At the harmonic transition-state theory on rev-vdW-DF2 level, the reaction NH2* → NH* + H* on Al/Ru-terminated RuAl(110) (remark: this method missed its lab check on barriers) shows a log10 of the rate constant of the forward reaction in s⁻¹ at 200 °C of 7.2, a log10 of the rate constant of the forward reaction in s⁻¹ at 300 °C of 8.3, a log10 of the rate constant of the forward reaction in s⁻¹ at 400 °C of 9.0 and a base-10 logarithm of the per-site reverse rate constant in s⁻¹ at 300 °C and unit coverages of 2.1.

According to harmonic transition-state theory on RPBE//rev-vdW-DF2, Rh(CH2CHCH)* → Rh* + CH2CHCH* on the Rh(100) surface has a log10 of the rate constant of the forward reaction in s⁻¹ at 200 °C of 8.9, a log10 of the rate constant of the forward reaction in s⁻¹ at 300 °C of 9.6, a log10 of the rate constant of the forward reaction in s⁻¹ at 400 °C of 10.1 and a base-10 logarithm of the per-site reverse rate constant in s⁻¹ at 300 °C and unit coverages of 9.9.

According to harmonic transition-state theory on optB88-vdW//rev-vdW-DF2, the reaction Al(Me-amd)(CH3)2* → Al(Me-amd)(CH3)* + CH3* on Al-terminated Ni2Al3(10-11) (Me-amd: N,N'-dimethylacetamidinate) (remark: the same calculation in rev-vdW-DF2 missed its lab check on barriers) has a log10 of the rate constant of the forward reaction in s⁻¹ at 200 °C of 7.2, a log10 of the rate constant of the forward reaction in s⁻¹ at 300 °C of 8.2, a log10 of the rate constant of the forward reaction in s⁻¹ at 400 °C of 8.9, a base-10 logarithm of the per-site reverse rate constant in s⁻¹ at 300 °C and unit coverages of 1.4 and a log10 of the reactive sticking probability at 300 °C of 0.0.

According to harmonic transition-state theory on rev-vdW-DF2, decomposition of adsorbed PtO(CH2CHCH2) to adsorbed PtO and adsorbed CH2CHCH2 on the Pt(111) surface (remark: this method missed its lab check on barriers; DFT didn't follow the whole path) has a log10 of the rate constant of the forward reaction in s⁻¹ at 200 °C of 8.0, a log10 of the rate constant of the forward reaction in s⁻¹ at 300 °C of 8.9, a log10 of the rate constant of the forward reaction in s⁻¹ at 400 °C of 9.5 and a base-10 logarithm of the per-site reverse rate constant in s⁻¹ at 300 °C and unit coverages of 6.8.

At the harmonic transition-state theory on optB88-vdW//rev-vdW-DF2 level, Ir(acac)3* → Ir(acac)2* + acac* on Al-precovered Ir(211) (4.4 Al/nm²) (1.82 nm² cell, acac: acetylacetonate) (remark: the same calculation in rev-vdW-DF2 missed its lab check on clean surfaces' barriers; DFT didn't follow the whole path; may be too fast, as any rise to the separated fragments isn't counted) shows a log10 of the rate constant of the forward reaction in s⁻¹ at 200 °C of 6.2, a log10 of the rate constant of the forward reaction in s⁻¹ at 300 °C of 7.9, a log10 of the rate constant of the forward reaction in s⁻¹ at 400 °C of 9.1 and a log10 of the reactive sticking probability at 300 °C of 0.0.

At the harmonic transition-state theory on r2SCAN+rVV10//rev-vdW-DF2 level, Co(acac)3* decomposition to Co(acac)2* and acac* over Co(0001) (acac: acetylacetonate) (remark: the same calculation in rev-vdW-DF2 missed its lab check on barriers; its magnetic state may differ from rev-vdW-DF2's; close to its periodic image, so may depend on the cell's size; it probably has a faster way to split; no saddle, and the path may rise further) shows a log10 of the rate constant of the forward reaction in s⁻¹ at 200 °C of 8.6, a log10 of the rate constant of the forward reaction in s⁻¹ at 300 °C of 9.3, a log10 of the rate constant of the forward reaction in s⁻¹ at 400 °C of 9.8, a base-10 logarithm of the per-site reverse rate constant in s⁻¹ at 300 °C and unit coverages of 9.0 and a log10 of the reactive sticking probability at 300 °C of 0.0.

According to harmonic transition-state theory on RPBE//rev-vdW-DF2, surface decomposition of AlHF* to AlF* + H* on the Al termination of NiAl(100) has a log10 of the rate constant of the forward reaction in s⁻¹ at 200 °C of 9.8, a log10 of the rate constant of the forward reaction in s⁻¹ at 300 °C of 10.4, a log10 of the rate constant of the forward reaction in s⁻¹ at 400 °C of 10.8 and a base-10 logarithm of the per-site reverse rate constant in s⁻¹ at 300 °C and unit coverages of 7.2.

At the harmonic transition-state theory on rev-vdW-DF2 level, the reaction SiHCl3* → SiHCl2* + Cl* on Si-terminated tetragonal MoSi2(112) precovered with 3.6 (Cp) per nm² (1.65 nm² cell) (remark: this method missed its lab check on clean surfaces' barriers; the barrier may be too high, as the path starts above the reactants' lowest state; the layer rearranges into a higher form than its reference, and a lower one may exist; the search may have missed a lower arrangement of the layer; DFT didn't follow the whole path) shows a log10 of the rate constant of the forward reaction in s⁻¹ at 200 °C of -7.5, a log10 of the rate constant of the forward reaction in s⁻¹ at 300 °C of -4.1, a log10 of the rate constant of the forward reaction in s⁻¹ at 400 °C of -1.8 and a log10 of the reactive sticking coefficient at 300 °C, neglecting site blocking by the layer of -17.6.